DFT results

crystal	system	theory	remark	ΔE per 3 O → 2 N substitution (vs. bare film, NH3 in, H2O out, negative if favorable) [eV]	change in ionization potential relative to the bare film (from the bulk VBM, averaged over both surfaces) [eV]
a free-standing (112) film of 8 cation layers cut from tetragonal (P42/nmc) ZrO2	indexed on a 3.6 × 3.6 × 5.2 Å cell, with 1 × (3 O replaced by 2 N) on each face per 37 Å² cell	r2SCAN+rVV10	not checked against measurements; the bare film is only metastable; it may have no barrier to the lower form; only metastable	4.458	-1.06